Compound	Space group	Case	Theory	Theoretical lowest direct bandgap [eV]
La2Y3LuO9	P3m1	-2.4% uniaxial strain along [0001]	AM05	3.997
C₁₈H₄Cl₄N₄S₄	P1̄, triclinic	at 0.5 gigapascals	HSE06+D3	2.051
Mo₃Se₄Te₂	P3m1, trigonal	at 3 gigapascals	HSE06+D3(BJ)	1.173
TaVP₂O₁₀	P4mm, tetragonal	at 6 gigapascals	TPSS	1.810
GeCl4	C2/c	-	TASK	5.677
Ga₄Si₂TeSe	I4̄, tetragonal	at 2 gigapascals	PBEsol	0.738
NaGaTe2	P-4m2	-1% biaxial strain in the (001) plane	vdW-DF-C09	0.418
WMoS₃Se	-	2D form, uniaxial strain of +2% in the sheet plane, transverse to the shortest primitive vector	r2SCAN	1.628
Ga₄SiC₄	P6₃mc, hexagonal	-	PBE0	3.612
BaSeBr	Immm, orthorhombic	-	HSE06	2.906
Ca4ZnTe4S	Immm	-	evGW0@r2SCAN	2.603
Li₆TaBiO₈	Fmm2, orthorhombic	uniaxial strain ∥ [010]: -2%	evGW0@r2SCAN	4.932